formula & symmetry & method & modulus of rigidity (G) [GPa] & Young's modulus [GPa] \\
\hline
Li5Ag3Be4F16·4H2O & P1 & r²SCAN & 11 & 29 \\
Ta3Ni5O12 & R-3 & r²SCAN+U & 76 & 199 \\
2H-VS2 & P63/mmc & r²SCAN+rVV10 & 29 & 73 \\
Be3ReO3HN2 & Pm & r²SCAN+rVV10 & 120 & 303 \\
AlZnCa2 & Pmc2_1 & r²SCAN & 19 & 49 \\
W8AlY7O32 & P1 & r²SCAN+U & 72 & 187 \\
Gd5Ba2Te7 & I4/mmm & r²SCAN & 21 & 55 \\
AlGaIn2O6 & Cm & r²SCAN & 67 & 175 \\